Calculated properties

AlBP2 in Cm, (010) surface, 6.6 Å film; PBEsol; electron affinity 4.40 eV
rhombohedral ordered Sc₀.₅In₀.₅N in R3̄m, No. 166, (112̄0) facet, 8.1 Å film; PBEsol; electron affinity 3.96 eV
LaAsO3 in P21/m, (001) surface, 18.2 Å film; BLYP; electron affinity 1.93 eV
monoclinic ordered Mg₀.₂₅Cd₀.₂₅Zn₀.₅O in Cm, No. 8, (010) facet, 5.0 Å film; PBE+D3(BJ); electron affinity 4.12 eV
rhombohedral Bi2Se3 in R-3m, sheet, 3 layers; PBE; electron affinity 5.11 eV
monoclinic SiC in C2/m, No. 12, (100) facet, 10.0 Å film; LDA; electron affinity 3.72 eV; vs experimental value: SiC (4H, P63mc): electron affinity = 3.2 eV
cinnabar CdTe, (101̄0) facet, 5.2 Å film; PBEsol; electron affinity 4.73 eV; vs experimental value: CdTe (zinc blende, F-43m): electron affinity = 4.3 eV
monoclinic ordered Hf₀.₅Zr₀.₅SnS₄ in Pm, No. 6, nanosheet, 2 layers; rev-vdW-DF2; electron affinity 5.59 eV
hexagonal YBe₂N₂Br in P6̄m2, No. 187, (112̄0) facet, 7.8 Å film; r²SCAN (remark: doubtful: the cells may differ in a second way, such as a distortion that only some of them made, so their differences needn't come from the stated change); electron affinity 2.62 eV
trigonal GeSSe in P3m1, No. 156, nanosheet, 2 layers; HSE06 (remark: doubtful: the step to a band edge, which was taken from another method's bands, may not hold here); electron affinity 5.36 eV
monoclinic Ga₂In₄Se₅S in Cm, No. 8, nanosheet, 2 layers; HSE06@PBE (remark: doubtful); electron affinity 4.24 eV
Ge₃H, nanosheet, with Br for the outermost H; PBE+D2; electron affinity 5.14 eV
InAl4Sb5 in R3m, (11-20) surface, 8.8 Å film; LDA; electron affinity 4.26 eV
monoclinic BiBr₃ in C2/m, No. 12, nanosheet, 2 layers; rev-vdW-DF2; electron affinity 4.46 eV
orthorhombic Ga₂S₂Se in Imm2, No. 44, (100) facet, 7.5 Å film; LDA; electron affinity 4.08 eV
monoclinic B₂NAs in C2/m, No. 12, (010) facet, 6.6 Å film; PBE+D3(BJ); electron affinity 4.52 eV